DFT results

1. B4SbP3 (space group P-43m, No. 215): DFT-PBEsol Poisson's ratio (Hill average) 0.155, Vickers hardness (empirical estimate) 20.07 GPa, longitudinal speed of sound in a polycrystal 8.870 km/s, transverse speed of sound in a polycrystal 5.669 km/s, elastic Debye temperature 789.9 K
2. HfZr2TiO8 (space group I-42m, No. 121), [110] axis strained uniaxially by +0.5%: PET-MAD-S 1.6 (machine-learned potential) volume 11.0 Å³/atom